Computed values

formula	symmetry	case	functional	remark	C_Q(⁹¹Zr) [MHz]
HfZrO4	Pc	Mn on Hf's site, polar orthorhombic phase, Hf and Zr in alternate (001) planes, charge -2, spin 5/2, about C1 symmetry, nucleus: Zr with 7 O at 2.06 to 2.26 Å, 3.43 Å from the atom with the most spin	r²SCAN on HSE06 geometries	not checked against measurements	-16.3
monoclinic zirconium(IV) oxide	-	(N_O + F_i) complex, charge -1, spin 1/2, on the O site with 3 Zr at a mean 2.09 Å, about C1 symmetry, nucleus: Zr with 6 O at 2.08 to 2.32 Å, 1 N at 2.12 Å and 1 F at 2.28 Å, 2.12 Å from the atom with the most spin	DD-PBE0 on HSE06 geometries	this charge is never the stable one; the sign means little, as η is near 1	18.4